Within DFT-r2SCAN, Zn3CuS4 (P-43m, cubic) (+1% uniaxial strain parallel to [111]) is found to have a N(E) within ~0.2 eV of E_F of 0.622 states/eV per atom, an energy difference ΔE with respect to the unstrained lattice of 0.582 meV atom⁻¹ and a tension-positive uniaxial stress of 0.978 GPa.
Within DFT-HSE06, Zr2Ru3CoSi2Ge (Amm2) is found to have a N(E) within ~0.2 eV of E_F of 0.342 states/eV per atom.
Ta5Cu3 (P4/mmm, tetragonal) was studied in SCAN, where its N(E) within ~0.2 eV of E_F equals 0.706 states/eV per atom.
Cr3Fe (Pm-3n, cubic) was studied in OFR2 (remark: doubtful), where its N(E) within ~0.2 eV of E_F equals 1.581 states/eV per atom.